Calculated properties

According to ωB97X-D3(BJ), the transition state of the gas-phase reaction HfCp2Cl2 + HOSiH2OSiH2OH → Hf(OSiH2OSiH2OH)Cp2Cl + HCl (singlet path; path: proton relay through the neighboring OH; second reactant: a molecular model of a pair of neighbouring silanols; surface modeled: silica) has a Hf···O separation in the nascent bond of 2.11 Å, a MBO(Hf···O) for the bond being formed of 0.53, a H···Cl separation in the nascent bond of 1.71 Å, a MBO(H···Cl) for the bond being formed of 0.39, a H···O separation in the nascent bond of 1.27 Å and a MBO(H···O) for the bond being formed of 0.47.

At the B3LYP-D4/C-PCM level, the third intermediate in the aqueous cleavage of the Hf-O bond of Hf(OH)3-OHf(OH)3 (a cluster model of HfO2) by HF2⁻ (3 further explicit waters, etchant at 1 mol/L, a path on which the metal first binds the new group; at this point: with the bond whole and a new group other than water on the metal) shows a Hf(central)–O(leaving) bond length of 2.204 Å.